Calculated properties

Compound; Case; Functional; Remark; Result
fluorinated α-Al2O3(0001) with 10.2 F/nm²; ligand transfer F* + Zn(C2H5)2 → C2H5* + ZnF(C2H5), which hands C2H5 to a top Al atom (originally bonded to 2 O and 2 F), 1.37 nm² slab cell; HSE06-D3(BJ)//r²SCAN+rVV10; "not checked against measurements; the starting site has a lower form"; "adsorption energy before reaction (negative if bound) -0.77 eV; reaction energy (from the separated reactants to the separated products) 0.35 eV; reaction energy (from the separated reactants to the adsorbed products, before desorption) -0.78 eV; desorption energy of the gaseous product 1.13 eV"
H-Ge(100) surface (2×1, 1 H on each dimer atom); etch step (*Ge)2(*GeH)GeF + HCl(g) → (*Ge)2GeClF + *GeH2 (HCl breaking the Ge-Ge dimer bond), A_cell = 1.28 nm²; RPBE//r²SCAN+rVV10; not checked against measurements; adsorption energy before reaction (negative if bound) 0.03 eV
a-SiO2 surface at a coverage of 4.1 F nm⁻²; "etch step (*O)SiF3 + COF2(g) → *OCOF + SiF4(g) (COF2 breaking the last Si-O back bond; once the site has reacted with 2 HF), at the silicon atom originally bound to fluorine at 1.56, 1.57 and 1.57 Å and to oxygen at 1.60 Å, with the 1.60 Å bond being cleaved, 1.45 nm² slab model"; HSE06-D3(BJ)//r²SCAN+rVV10; "not checked against measurements; one patch of a glass that a learned potential made; one site of one small amorphous model; the surface is metastable, as it has a lower form"; "adsorption energy before reaction (negative if bound) -0.31 eV; reaction energy (from the separated reactants to the separated products) 0.23 eV; reaction energy (from the separated reactants to the separated products, at the best site found) -0.30 eV; reaction energy (from the separated reactants to the adsorbed products, before desorption) -0.16 eV"
unmodified (-111) face of monoclinic-phase HfO2; "etch step *HfF + HF(g) → *HfF-F + H (on 1 O), where F is shared with Hf (HF splitting its H-F bond; once the site has reacted with 1 HF), 1.31 nm² slab cell"; RPBE//r²SCAN+rVV10; not checked against measurements; "adsorption energy before reaction (negative if bound) -0.65 eV; reaction energy (from the separated reactants to the product) -0.73 eV"
β-Si3N4(0001) with 6.0 OH and 6.0 NH per nm²; etch step (*N)2(*NH)SiF + HF(g) → (*N)(*NH)SiF2 + *NH (HF breaking the Si-N back bond (to *N), with a neighbouring group of the surface as the proton's relay), 1.50 nm² cell; HSE06-D3(BJ)//r²SCAN+rVV10; "not checked against measurements; the surface is metastable, as it has a lower form"; "adsorption energy before reaction (negative if bound) -0.56 eV; reaction energy (from the separated reactants to the product) 0.29 eV; reaction energy (from the separated reactants to the product, at the best site found) -0.10 eV"